Simulation summary

r²SCAN predicts that BaTaO<sub>3</sub> in Pm-3m, #221 has a shear modulus of 100 GPa and a Young modulus of 257 GPa. r²SCAN predicts that Co<sub>2</sub>Sn<sub>13</sub> in P-1, #2 has a shear modulus of 24 GPa and a Young modulus of 62 GPa.